Relaxed structures from a DFT study of the Si vacancy at the C core of the 90° Shockley partial in SiC (F-43m)

They can include metastable forms and reference structures, such as a clean host or a free molecule. Learned potentials proposed many of the starting structures, and made any amorphous part.

The defect in the dipole's cell (C288Si287, charge +2), relaxed in r2SCAN:
575
Lattice="15.0888 -15.1411 0.0158 16.9147 15.1411 -0.0209 0 0 12.3218" pbc="T T T"
Si 20.902 -7.259 0.005
C 15.658 -5.361 0.005
C 20.935 -5.379 0.014
Si 22.697 -4.801 0.034
Si 6.599 -4.694 0.004
Si 17.447 -4.73 0.006
C 12.205 -2.824 0
C 17.578 -2.841 0.002
Si 2.864 -2.194 0.003
Si 14.046 -2.197 0.005
C 2.596 -0.308 0.025
C 14.304 -0.313 0.008
Si 16.101 0.324 0
Si 6.043 0.36 0.014
C 16.279 2.212 0.004
C 21.66 2.158 -0.001
Si 23.505 2.709 0.017
Si 18.076 2.846 0.003
Si 12.822 2.895 0.003
C 23.545 4.648 0.006
C 18.151 4.735 0.002
C 12.864 4.764 0.006
Si 14.627 5.374 0.003
Si 19.945 5.36 0.003
C 9.333 7.241 -0.002
C 14.632 7.254 0.002
C 19.963 7.256 -0.004
Si 11.092 7.847 0.009
Si 16.398 7.887 -0.005
Si 21.753 7.889 -0.004
C 11.058 9.743 0.024
C 16.354 9.775 -0.012
C 21.727 9.79 -0.012
Si 18.122 10.41 -0.016
C 22.78 -2.912 0.06
Si 24.509 -2.331 0.051
Si 10.916 0.497 0.14
C 25.2 -0.779 1.082
Si 8.812 0.502 1.165
C 9.413 -2.733 1.446
C 26.616 -0.519 1.395
C 13.027 -12.94 1.525
Si 14.8 -12.298 1.537
C 14.728 -10.409 1.54
C 20.025 -10.367 1.529
Si 11.126 -9.808 1.541
Si 16.499 -9.774 1.543
C 11.128 -7.892 1.538
C 16.49 -7.886 1.544
C 21.773 -7.882 1.54
Si 12.93 -7.255 1.543
Si 18.259 -7.253 1.546
Si 7.544 -7.234 1.547
C 12.973 -5.354 1.545
C 18.299 -5.369 1.549
C 7.55 -5.3 1.539
Si 9.37 -4.662 1.503
Si 14.78 -4.73 1.546
C 3.813 -2.812 1.546
C 14.897 -2.837 1.549
Si 27.01 -2.368 1.547
Si 11.346 -2.153 1.527
Si 16.715 -2.203 1.544
C 22.178 -0.402 1.549
C 16.939 -0.317 1.542
Si 18.749 0.315 1.527
Si 30.129 0.311 1.485
C 3.251 2.229 1.527
C 13.648 2.22 1.545
C 18.954 2.202 1.543
C 8.445 2.318 1.465
Si 26.264 2.715 1.532
Si 15.424 2.848 1.546
Si 20.779 2.813 1.547
Si 4.974 2.901 1.513
Si 10.196 2.942 1.526
C 15.493 4.736 1.543
C 20.84 4.711 1.542
C 26.235 4.65 1.524
C 10.215 4.795 1.538
Si 22.651 5.318 1.546
Si 6.69 5.396 1.508
Si 11.983 5.379 1.541
Si 17.271 5.369 1.541
C 22.666 7.243 1.534
C 11.979 7.254 1.546
C 17.285 7.261 1.536
Si 13.743 7.871 1.538
Si 19.067 7.894 1.534
C 13.698 9.755 1.53
C 19.033 9.79 1.527
Si 15.453 10.397 1.522
Si 20.816 10.433 1.525
C 15.334 12.285 1.498
Si 17.086 12.933 1.505
C 16.849 14.821 1.497
Si 23.54 -7.305 1.554
C 23.536 -5.445 1.566
Si 20.067 -4.757 1.556
Si 25.265 -4.838 1.606
C 20.167 -2.873 1.554
Si 21.93 -2.282 1.588
Si 5.604 -2.144 1.562
C 5.324 -0.257 1.608
C 11.762 -0.299 1.592
Si 3.468 0.343 1.556
Si 13.506 0.327 1.565
C 24.388 2.031 1.601
C 25.256 -2.938 1.693
Si 23.883 0.19 2.009
C 9.093 -0.276 2.894
Si 8.603 -2.104 3.018
C 29.285 -0.337 3.014
Si 27.45 0.271 2.998
C 27.242 2.158 3.049
Si 29.032 2.825 3.048
Si 7.572 2.943 3.013
C 7.574 4.801 3.042
C 15.699 -12.928 3.077
Si 17.454 -12.288 3.085
C 12.046 -10.422 3.078
C 17.387 -10.404 3.083
Si 13.832 -9.78 3.081
Si 19.142 -9.765 3.08
C 8.442 -7.888 3.084
C 13.824 -7.887 3.082
C 19.129 -7.89 3.084
Si 15.608 -7.256 3.084
Si 20.889 -7.281 3.084
Si 10.238 -7.23 3.076
C 15.652 -5.366 3.086
C 20.904 -5.42 3.093
C 10.261 -5.303 3.066
Si 22.661 -4.855 3.106
Si 12.088 -4.704 3.085
Si 17.435 -4.736 3.089
Si 6.651 -4.636 3.084
C 22.678 -3.028 3.114
C 27.849 -2.907 3.101
C 12.177 -2.806 3.097
C 17.548 -2.848 3.09
C 6.642 -2.668 3.085
Si 2.853 -2.196 3.077
Si 14.04 -2.192 3.096
Si 19.33 -2.225 3.093
C 2.603 -0.306 3.076
C 14.305 -0.308 3.12
C 19.548 -0.338 3.082
Si 0.802 0.322 3.056
Si 10.867 0.344 3.094
Si 16.11 0.322 3.102
Si 21.327 0.264 3.069
C 21.659 2.148 3.103
C 11.013 2.237 3.061
C 16.285 2.211 3.087
C 5.815 2.351 3.065
Si 18.081 2.844 3.085
Si 12.787 2.853 3.078
C 12.841 4.739 3.08
C 18.155 4.737 3.08
C 23.549 4.661 3.1
Si 25.352 5.325 3.07
Si 9.337 5.392 3.074
Si 14.615 5.361 3.08
Si 19.951 5.363 3.08
C 14.621 7.247 3.077
C 9.334 7.252 3.083
C 19.972 7.267 3.072
Si 11.097 7.849 3.09
Si 16.391 7.884 3.073
Si 21.769 7.907 3.069
C 11.078 9.722 3.108
C 16.347 9.774 3.064
C 21.758 9.83 3.063
Si 12.829 10.352 3.084
Si 18.116 10.41 3.062
C 18.003 12.299 3.051
Si 14.469 12.919 3.052
Si 6.005 0.499 3.211
Si 23.53 2.739 3.16
Si 24.337 -2.346 3.315
C 23.807 -0.528 3.823
Si 8.1 0.508 4.248
C 22.295 -0.503 4.467
C 26.737 -0.39 4.542
C 8.432 2.32 4.548
C 13.032 -12.938 4.612
Si 14.804 -12.298 4.62
C 14.73 -10.409 4.622
C 20.023 -10.365 4.629
Si 11.151 -9.775 4.619
Si 16.5 -9.774 4.624
C 11.142 -7.871 4.616
C 16.488 -7.887 4.625
C 21.775 -7.884 4.624
Si 18.256 -7.257 4.624
Si 23.541 -7.295 4.639
Si 7.544 -7.227 4.623
Si 12.939 -7.245 4.621
C 18.292 -5.376 4.63
C 23.545 -5.436 4.65
C 7.55 -5.299 4.623
C 12.981 -5.35 4.622
Si 20.058 -4.771 4.631
Si 9.368 -4.661 4.618
Si 14.785 -4.728 4.628
C 20.142 -2.896 4.639
C 3.795 -2.829 4.613
C 14.906 -2.839 4.633
C 9.406 -2.733 4.617
Si 21.897 -2.33 4.634
Si 26.959 -2.277 4.636
Si 16.719 -2.203 4.638
Si 5.568 -2.144 4.621
C 16.957 -0.318 4.64
Si 3.403 0.334 4.64
Si 18.755 0.316 4.634
Si 30.162 0.313 4.568
C 3.242 2.228 4.616
C 13.635 2.222 4.623
C 18.952 2.205 4.628
Si 15.421 2.846 4.623
Si 20.773 2.822 4.629
Si 26.341 2.814 4.62
Si 4.969 2.906 4.617
Si 10.189 2.896 4.599
C 15.489 4.735 4.62
C 20.838 4.721 4.621
C 26.279 4.713 4.607
C 10.211 4.766 4.609
Si 22.644 5.345 4.624
Si 6.691 5.393 4.594
Si 11.978 5.367 4.621
Si 17.27 5.367 4.618
C 11.98 7.243 4.627
C 17.283 7.259 4.613
C 22.663 7.26 4.61
Si 13.746 7.863 4.62
Si 19.065 7.891 4.611
C 13.71 9.74 4.617
C 19.028 9.784 4.603
Si 15.46 10.395 4.607
Si 20.81 10.425 4.601
C 15.354 12.284 4.6
Si 17.101 12.933 4.597
C 16.882 14.824 4.579
Si 25.295 -4.836 4.678
Si 11.304 -2.154 4.652
C 5.15 -0.282 4.677
C 11.582 -0.269 4.697
Si 13.443 0.338 4.655
C 24.561 2.139 4.712
C 25.282 -2.988 4.765
Si 25.008 0.262 4.962
C 7.819 -0.283 5.96
C 10.278 -5.323 6.146
Si 8.319 -2.137 6.09
C 19.671 -0.333 6.141
C 29.356 -0.343 6.117
Si 21.539 0.27 6.108
Si 27.577 0.26 6.076
C 21.695 2.165 6.146
C 5.865 2.256 6.142
Si 29.042 2.834 6.143
Si 7.581 2.929 6.101
C 7.573 4.788 6.129
Si 25.351 5.347 6.146
Si 9.339 5.377 6.148
Si 21.752 7.897 6.15
C 16.356 9.775 6.149
C 21.726 9.795 6.144
Si 18.124 10.411 6.145
C 18.019 12.3 6.139
Si 14.459 12.906 6.145
C 15.698 -12.927 6.165
Si 17.45 -12.285 6.168
C 12.052 -10.413 6.161
C 17.389 -10.397 6.165
Si 13.836 -9.775 6.164
Si 19.142 -9.745 6.162
C 8.444 -7.873 6.165
C 13.827 -7.88 6.164
C 19.137 -7.868 6.165
Si 15.612 -7.251 6.167
Si 20.902 -7.259 6.163
Si 10.245 -7.233 6.156
C 15.659 -5.359 6.171
C 20.934 -5.381 6.173
Si 22.697 -4.795 6.181
Si 6.599 -4.691 6.162
Si 12.099 -4.711 6.162
Si 17.446 -4.73 6.173
C 22.765 -2.907 6.19
C 27.818 -2.929 6.178
C 6.52 -2.801 6.16
C 12.208 -2.82 6.164
C 17.575 -2.84 6.183
Si 2.867 -2.194 6.165
Si 14.05 -2.195 6.172
Si 19.375 -2.214 6.185
C 2.6 -0.308 6.191
C 14.31 -0.311 6.175
Si 0.797 0.323 6.164
Si 16.111 0.325 6.171
Si 6.041 0.36 6.174
C 16.281 2.213 6.166
C 27.263 2.154 6.15
C 11.068 2.345 6.154
Si 18.078 2.846 6.164
Si 23.539 2.79 6.182
Si 12.821 2.895 6.161
C 18.151 4.736 6.16
C 23.545 4.704 6.16
C 12.863 4.765 6.162
Si 14.627 5.374 6.161
Si 19.945 5.362 6.159
C 9.337 7.238 6.159
C 14.632 7.254 6.159
C 19.962 7.258 6.153
Si 11.102 7.833 6.175
Si 16.398 7.887 6.154
C 11.084 9.707 6.194
Si 12.832 10.344 6.159
Si 10.915 0.497 6.301
Si 24.511 -2.335 6.361
C 25.099 -0.53 6.741
Si 8.811 0.501 7.326
C 26.601 -0.521 7.46
C 9.414 -2.729 7.607
C 8.444 2.316 7.626
C 13.037 -12.938 7.701
Si 14.805 -12.294 7.706
C 14.733 -10.405 7.704
C 20.026 -10.365 7.691
Si 11.132 -9.793 7.701
Si 16.503 -9.768 7.705
C 11.134 -7.88 7.7
C 16.497 -7.879 7.706
C 21.775 -7.88 7.701
Si 23.542 -7.311 7.71
Si 7.545 -7.22 7.707
Si 12.935 -7.248 7.705
Si 18.268 -7.244 7.706
C 18.317 -5.358 7.712
C 23.548 -5.447 7.721
C 7.551 -5.291 7.7
C 12.978 -5.347 7.708
Si 9.371 -4.656 7.664
Si 14.786 -4.724 7.711
Si 20.089 -4.738 7.712
C 20.235 -2.853 7.739
C 3.816 -2.811 7.709
C 14.905 -2.831 7.718
Si 26.956 -2.347 7.74
Si 16.727 -2.197 7.719
Si 22.021 -2.245 7.733
Si 5.605 -2.143 7.724
Si 11.347 -2.15 7.689
C 22.273 -0.363 7.722
C 16.973 -0.312 7.711
Si 3.469 0.344 7.722
Si 13.507 0.329 7.726
Si 18.805 0.32 7.698
Si 30.145 0.312 7.675
C 3.251 2.23 7.691
C 13.647 2.222 7.705
C 18.965 2.206 7.699
C 24.387 2.172 7.746
Si 20.787 2.818 7.696
Si 26.266 2.758 7.682
Si 4.975 2.902 7.675
Si 10.196 2.94 7.686
Si 15.424 2.851 7.706
C 15.493 4.738 7.703
C 20.843 4.719 7.696
C 26.245 4.683 7.682
C 10.216 4.792 7.699
Si 6.691 5.396 7.669
Si 11.987 5.368 7.703
Si 17.272 5.37 7.7
Si 22.644 5.358 7.698
C 11.988 7.234 7.71
C 17.286 7.261 7.696
C 22.663 7.269 7.691
Si 13.749 7.862 7.701
Si 19.068 7.895 7.694
C 13.712 9.741 7.7
C 19.035 9.79 7.689
Si 15.463 10.393 7.69
Si 20.817 10.434 7.687
C 15.359 12.28 7.679
Si 17.101 12.932 7.679
C 16.86 14.822 7.681
Si 25.302 -4.901 7.766
C 5.325 -0.256 7.771
C 11.762 -0.297 7.753
C 25.197 -3.015 8.004
Si 24.044 0.299 7.972
C 9.092 -0.276 9.055
Si 27.318 0.25 9.116
C 15.704 -12.924 9.245
Si 17.458 -12.284 9.25
C 12.038 -10.428 9.239
C 17.393 -10.396 9.245
Si 13.828 -9.782 9.242
Si 19.149 -9.755 9.241
C 8.442 -7.878 9.245
C 13.826 -7.886 9.243
C 19.143 -7.872 9.245
Si 15.613 -7.251 9.246
Si 20.907 -7.265 9.244
Si 10.238 -7.226 9.237
C 15.665 -5.359 9.248
C 10.262 -5.3 9.227
Si 12.089 -4.701 9.246
Si 6.652 -4.634 9.247
C 27.849 -2.923 9.25
C 6.643 -2.667 9.248
Si 2.858 -2.197 9.244
Si 8.603 -2.104 9.18
C 2.605 -0.306 9.246
C 29.216 -0.343 9.179
Si 0.803 0.325 9.23
C 27.21 2.147 9.203
C 11.013 2.236 9.222
C 16.287 2.215 9.245
C 5.816 2.351 9.227
Si 18.085 2.846 9.242
Si 29.013 2.815 9.21
Si 7.572 2.942 9.174
Si 12.787 2.851 9.24
C 12.843 4.734 9.245
C 18.157 4.739 9.239
C 7.574 4.8 9.203
Si 25.346 5.341 9.227
Si 9.337 5.387 9.234
Si 14.617 5.358 9.243
Si 19.953 5.365 9.238
C 9.336 7.248 9.243
C 14.625 7.242 9.242
C 19.974 7.268 9.234
Si 16.395 7.881 9.237
Si 21.769 7.912 9.235
C 16.353 9.77 9.231
C 21.759 9.833 9.228
Si 12.837 10.338 9.243
Si 18.12 10.408 9.227
C 18.012 12.297 9.22
Si 14.459 12.915 9.209
C 20.941 -5.377 9.252
Si 22.708 -4.853 9.26
Si 17.454 -4.724 9.251
C 22.977 -2.924 9.27
C 12.177 -2.803 9.259
C 17.586 -2.835 9.256
C 24.447 -2.837 9.293
Si 14.039 -2.188 9.257
Si 19.387 -2.203 9.262
C 14.31 -0.304 9.279
C 19.636 -0.32 9.263
Si 10.866 0.345 9.255
Si 16.118 0.328 9.259
Si 21.46 0.295 9.264
C 21.662 2.184 9.256
Si 23.494 2.832 9.268
C 23.534 4.722 9.251
Si 11.11 7.817 9.255
C 11.097 9.676 9.271
Si 6.007 0.499 9.373
Si 24.417 0.232 10.367
Si 8.101 0.508 10.41
C 25.164 -2.953 10.624
Si 26.89 -2.277 10.7
C 26.465 -0.421 10.667
Si 30.11 0.311 10.724
C 8.433 2.319 10.71
C 16.851 14.824 10.741
C 13.017 -12.941 10.771
Si 14.796 -12.299 10.78
C 14.727 -10.409 10.783
C 20.024 -10.362 10.79
Si 11.13 -9.796 10.778
Si 16.5 -9.771 10.785
C 11.133 -7.884 10.775
C 16.496 -7.88 10.786
C 21.775 -7.881 10.784
Si 12.934 -7.252 10.781
Si 23.539 -7.306 10.8
Si 7.543 -7.23 10.788
Si 18.267 -7.244 10.786
C 12.979 -5.354 10.781
C 18.319 -5.357 10.789
C 23.54 -5.439 10.81
C 7.549 -5.301 10.786
Si 25.286 -4.877 10.798
Si 9.367 -4.662 10.779
Si 14.786 -4.728 10.786
Si 20.095 -4.737 10.795
C 20.257 -2.853 10.781
C 3.798 -2.83 10.778
C 14.908 -2.838 10.789
C 9.406 -2.734 10.778
Si 22.059 -2.256 10.805
Si 11.302 -2.154 10.813
Si 16.725 -2.199 10.789
Si 5.57 -2.145 10.784
C 22.422 -0.403 10.781
C 5.153 -0.282 10.84
C 16.963 -0.313 10.792
Si 3.408 0.335 10.802
Si 13.442 0.339 10.813
Si 18.766 0.323 10.788
C 24.443 2.109 10.78
C 3.245 2.23 10.778
C 13.636 2.222 10.785
C 18.951 2.21 10.787
Si 15.422 2.846 10.783
Si 20.766 2.83 10.789
Si 26.274 2.762 10.756
Si 4.971 2.907 10.778
Si 10.19 2.895 10.76
C 15.491 4.735 10.783
C 20.836 4.725 10.785
C 26.248 4.679 10.763
C 10.211 4.765 10.771
Si 22.641 5.346 10.794
Si 6.692 5.393 10.754
Si 11.98 5.361 10.788
Si 17.272 5.366 10.78
C 11.982 7.234 10.797
C 17.285 7.257 10.777
C 22.662 7.26 10.781
Si 13.748 7.857 10.784
Si 19.067 7.889 10.775
C 13.71 9.735 10.78
C 19.031 9.782 10.767
Si 15.46 10.393 10.769
Si 20.812 10.424 10.767
C 15.349 12.284 10.754
Si 17.095 12.933 10.756
C 11.581 -0.269 10.857
C 7.82 -0.284 12.122
Si 27.413 0.251 12.175
C 15.695 -12.927 12.321
Si 17.449 -12.285 12.327
C 12.035 -10.428 12.319
C 17.388 -10.397 12.325
Si 13.826 -9.783 12.323
Si 19.141 -9.744 12.323
C 8.439 -7.893 12.327
C 13.821 -7.887 12.323
C 19.137 -7.867 12.326
Si 15.609 -7.254 12.326
Si 10.239 -7.245 12.317
C 10.275 -5.332 12.306
Si 12.096 -4.717 12.321
C 27.773 -2.918 12.271
C 6.521 -2.803 12.322
Si 19.381 -2.21 12.32
Si 8.319 -2.138 12.252
C 19.633 -0.329 12.308
C 29.252 -0.342 12.255
Si 0.791 0.323 12.315
Si 21.481 0.273 12.298
C 27.213 2.133 12.292
C 5.867 2.256 12.303
C 11.069 2.345 12.316
Si 29.014 2.818 12.294
Si 7.582 2.929 12.262
C 7.573 4.789 12.289
Si 25.341 5.316 12.31
Si 9.338 5.378 12.31
Si 12.817 10.349 12.304
C 18.015 12.299 12.297
Si 14.427 12.912 12.27
